Calculated properties

According to r²SCAN+rVV10, NaLaTe2 in R-3m has an E_form of -1.6 eV atom⁻¹. According to r²SCAN, SnSb2O3(TeO3) in C2/m has an E_form of -1.3 eV atom⁻¹. According to r²SCAN, SnV11S16 in P2/m has an E_form of -1.2 eV atom⁻¹. At the r²SCAN level, SrLaAlTiO6 in F-43m shows an E_form of -3.5 eV atom⁻¹. At the r²SCAN level, Y2AsO2 in P42/mnm shows an E_form of -3.0 eV atom⁻¹. According to r²SCAN, In2W2O7 in Pbam has an E_form of -1.9 eV atom⁻¹. According to r²SCAN+U, KLiFe2Si4O12 in C2/m has an E_form of -2.7 eV atom⁻¹. According to r²SCAN, RbCa5Nb6O19 in Pmc21 has an E_form of -3.1 eV atom⁻¹.